| Compound | Space group | Case | Method | Result |
|---|---|---|---|---|
| ScNi4Be8 | I4/mmm | compare: mixture | RPBE | RPBE equilibrium volume 9.96 A^3/atom; RPBE formation energy -0.333 eV per atom |
| Y₂TaS₅ | P1̄ | - | r2SCAN+rVV10 | enthalpy of formation -1.91 eV per atom |